{"compound": "triclinic As₄Ge₃MgNi", "space_group": "P1", "system": "treated as non-magnetic", "method": "r²SCAN+rVV10", "density ρ [g cm⁻³]": 5.21, "E_coh [eV per atom]": 3.54, "DOS at the Fermi level [per eV per atom]": 0.052}
{"compound": "tetragonal NdSbTi₅", "space_group": "I4/mmm", "method": "r²SCAN", "density ρ [g cm⁻³]": 5.75, "formation energy with respect to competing phases [meV atom⁻¹]": 64, "DOS at the Fermi level [per eV per atom]": 0.82}
{"compound": "rhombohedral CrRh₄", "space_group": "R3̄m", "method": "r²SCAN", "density ρ [g cm⁻³]": 11.29, "formation energy with respect to competing phases [meV atom⁻¹]": 85, "E_coh [eV per atom]": 5.09, "DOS at the Fermi level [per eV per atom]": 1.04}
{"compound": "triclinic BF₆Rh", "space_group": "P1̄", "method": "r²SCAN", "density ρ [g cm⁻³]": 3.30, "formation energy with respect to competing phases [meV atom⁻¹]": 50, "E_coh [eV per atom]": 4.47}
{"compound": "monoclinic CaN₂Ni", "space_group": "Pm", "method": "r²SCAN", "density ρ [g cm⁻³]": 3.54, "formation energy with respect to competing phases [meV atom⁻¹]": 141, "E_coh [eV per atom]": 4.51, "DOS at the Fermi level [per eV per atom]": 0.25}
{"compound": "tetragonal Ga₂Ti₃", "space_group": "I4/mmm", "method": "r²SCAN", "density ρ [g cm⁻³]": 5.88, "formation energy with respect to competing phases [meV atom⁻¹]": 81, "E_coh [eV per atom]": 4.38, "DOS at the Fermi level [per eV per atom]": 0.63}
{"compound": "triclinic Ga₃O₆Sc", "space_group": "P1̄", "method": "r²SCAN", "density ρ [g cm⁻³]": 5.23, "formation energy with respect to competing phases [meV atom⁻¹]": 14, "E_coh [eV per atom]": 5.47}
{"compound": "monoclinic Ni₃Pd₅Te", "space_group": "C2/m", "method": "GGA-PBEsol", "density ρ [g cm⁻³]": 10.86, "DOS at the Fermi level [per eV per atom]": 1.03}